DFT results

NbTeS₄ [#12] | TASK | density of states within about 0.4 eV of the Fermi level: 0.481 states/eV per atom
Cu₃Al [#123] | HSE06 | density of states within about 0.4 eV of the Fermi level: 0.225 states/eV per atom
Hf₂MoIn [#65] | HSE06 | density of states within about 0.4 eV of the Fermi level: 0.392 states/eV per atom
TiAuInGa [Pmmm] | WC | density of states within about 0.4 eV of the Fermi level: 0.524 states/eV per atom
ordered ZrAgAl₀.₇₅Ga₀.₂₅ [#44] | r²SCAN+SOC | density of states within about 0.4 eV of the Fermi level: 0.597 states/eV per atom
ordered Fe₂Sb₀.₅As₀.₅ [#74] | N12 (remark: doubtful: it relaxed to a cell whose proportions differ from the given one's by over 8%) | density of states within about 0.4 eV of the Fermi level: 1.114 states/eV per atom | spin polarisation near the Fermi level: -49.49 % | largest spin moment on one atom: 1.704 μB | energy of mixing from Fe2As and Fe2Sb in the P4/nmm structure: 71.22 meV/atom
HfCoNiIn [I-4m2] | WC | density of states within about 0.4 eV of the Fermi level: 0.820 states/eV per atom | spin polarisation near the Fermi level: -8.34 % | largest spin moment on one atom: 0.412 μB
ordered AlSn₀.₅Ge₀.₅Se₁.₅S₀.₅ [#8] | HSE06 | density of states within about 0.4 eV of the Fermi level: 0.225 states/eV per atom | highest zone-centre vibration of the computed cell: 460.7 cm⁻¹
Pt₄SO₃ [#121] | AM05 | density of states within about 0.4 eV of the Fermi level: 0.255 states/eV per atom
Au₄Pb₄BiSb₃ [#215] | HSE06 (remark: doubtful) | density of states within about 0.4 eV of the Fermi level: 0.239 states/eV per atom
CaNi₄O₈ [#166], -1.5% uniaxial strain along [0001], other dimensions held | PBEsol | density of states within about 0.4 eV of the Fermi level: 0.621 states/eV per atom | spin polarisation near the Fermi level: 33.91 % | largest spin moment on one atom: 1.205 μB | energy relative to the unstrained cell: 1.014 meV/atom | uniaxial stress, positive in tension: -1.811 GPa
Cr₈MgGa [#2] | MGGAC | density of states within about 0.4 eV of the Fermi level: 0.729 states/eV per atom
Cu₃HgAl₈ [#221] | HSE06 (remark: doubtful) | density of states within about 0.4 eV of the Fermi level: 0.246 states/eV per atom | energy of mixing from HgAl2 and CuAl2 in the Fm-3m structure: 2.039 meV/atom
ordered Sr₂.₅Ca₀.₅Ag₂In [#12] | r2SCAN | density of states within about 0.4 eV of the Fermi level: 0.581 states/eV per atom
BaPtZnIn [#8] | SG4 | density of states within about 0.4 eV of the Fermi level: 0.578 states/eV per atom
LuTi2Al2Ga2 [Imm2] | LDA | density of states within about 0.4 eV of the Fermi level: 0.867 states/eV per atom
ordered Hf₁.₅Zr₀.₅Pd₃Ag [#107] | r2SCAN | density of states within about 0.4 eV of the Fermi level: 0.388 states/eV per atom | highest zone-centre vibration of the computed cell: 194.8 cm⁻¹ | energy of mixing from Hf2Pd3Ag and Zr2Pd3Ag in the P4mm structure: -0.259 meV/atom
ordered Ba₀.₅Ca₀.₅Mo₂O₄ [#38], +2.4% uniaxial strain along [001] | r2SCAN | density of states within about 0.4 eV of the Fermi level: 0.303 states/eV per atom
ordered ZrNbSn₀.₂₅Ge₀.₇₅ [#38] | PBEsol | density of states within about 0.4 eV of the Fermi level: 0.552 states/eV per atom | highest zone-centre vibration of the computed cell: 281.8 cm⁻¹
Ba3Ti2Te6 [I4/mmm] | LDA | density of states within about 0.4 eV of the Fermi level: 0.832 states/eV per atom | spin polarisation near the Fermi level: 29.03 % | largest spin moment on one atom: 0.442 μB
CuSiSO2 [Pmc21] | TM | density of states within about 0.4 eV of the Fermi level: 0.254 states/eV per atom | spin polarisation near the Fermi level: -43.23 % | largest spin moment on one atom: 0.251 μB
Y₃SnC [#221] | HSE06 | density of states within about 0.4 eV of the Fermi level: 0.371 states/eV per atom
cubic Zr₂C | r2SCAN | density of states within about 0.4 eV of the Fermi level: 0.397 states/eV per atom
TaNb₂N₃ [#123] | r2SCAN | density of states within about 0.4 eV of the Fermi level: 0.651 states/eV per atom | highest zone-centre vibration of the computed cell: 673.9 cm⁻¹
Zn₄N [#221] | r2SCAN | density of states within about 0.4 eV of the Fermi level: 0.303 states/eV per atom | highest zone-centre vibration of the computed cell: 429.2 cm⁻¹
BaNiRuGe₂ [#22] | LDA | density of states within about 0.4 eV of the Fermi level: 0.413 states/eV per atom
Co₂Pd₅Pt [#139] | PBEsol | density of states within about 0.4 eV of the Fermi level: 1.409 states/eV per atom | spin polarisation near the Fermi level: -55.17 % | shear modulus (Hill average): 85.16 GPa | Young's modulus (Hill average): 225.6 GPa | highest zone-centre vibration of the computed cell: 267.0 cm⁻¹ | largest spin moment on one atom: 2.046 μB
ordered Mg₂.₅Cd₀.₅Pt₂Au [#139], at 15 GPa | r²SCAN+rVV10 (remark: doubtful) | density of states within about 0.4 eV of the Fermi level: 0.211 states/eV per atom
CaPdCoP2 [F222] | PBEsol | density of states within about 0.4 eV of the Fermi level: 0.588 states/eV per atom | spin polarisation near the Fermi level: -24.54 % | highest zone-centre vibration of the computed cell: 394.3 cm⁻¹ | largest spin moment on one atom: 0.829 μB
NiP₂ [#14] | r2SCAN | density of states within about 0.4 eV of the Fermi level: 0.206 states/eV per atom | shear modulus (Hill average): 81.65 GPa | Young's modulus (Hill average): 202.8 GPa | energy relative to the pyrite structure: 90.96 meV/atom | Poisson's ratio (Hill average): 0.242 | longitudinal speed of sound in a polycrystal: 7.080 km/s
Pt3Te4Se2 [R3] | r²SCAN+rVV10+SOC | density of states within about 0.4 eV of the Fermi level: 0.342 states/eV per atom
TaIr₂Au [#71] | r²SCAN+SOC | density of states within about 0.4 eV of the Fermi level: 0.601 states/eV per atom